Calculated properties

Compound & Space group & System & Method & Remark & Result \\
\hline
OH-terminated amorphous SiO$_{2}$ (4.1 OH nm⁻²) & - & reaction O-SiH2Me* + H2O → O-SiHMe(OH)* + H2 (co-reactant's ligand exchange; following O-H* + SiH3Me → O-SiH2Me* + H2; the grafted Si is bonded to one O of the surface), 1.45 nm² surface cell & RPBE//r2SCAN+rVV10 & r2SCAN+rVV10 missed its lab check on barriers; one patch of a glass that a learned potential made & ΔE‡ relative to the adsorbed reactants 1.43 eV; energy of the transition state with respect to the infinitely separated reactants 1.17 eV; reverse energy barrier from the product state before desorption 2.21 eV \\
amorphous In-Zn oxide (In:Zn = 5:1) & - & In atom (with a share of the trapped electrons; neighbours O at 2.18, 2.25, 2.28, 2.30 and 2.41 Å; nearest metal In at 3.14 Å; 1.65 Å from the defect) at an O vacancy (charge 0; the missing O was bonded to 3 In; nearest metals In at 1.7 Å, In at 1.8 Å, In at 2.1 Å, In at 3.5 Å and In at 3.8 Å) & r2SCAN & a learned potential made the glass; it may ionize in a larger cell & change in s-orbital occupation in the atomic sphere relative to the same atom in the defect-free structure 0.07 \\
bulk AlF3 & R-3c & etch reaction AlF3(s) + 2 Hacnac(g) → AlF(acnac)2(g) + 2 HF(g) (acnac = 4-iminopent-2-en-2-olate) & r2SCAN+rVV10 & - & overall reaction energy, normalized per atom removed 2.53 eV \\
gaseous AsCl2Br & - & name: bromodichloroarsine & binary-encounter-Bethe (BEB) theory on G0W0 levels//ωB97X-D3(BJ) & not checked against measurements & energy of the electron-impact ionisation cross-section maximum 64 eV \\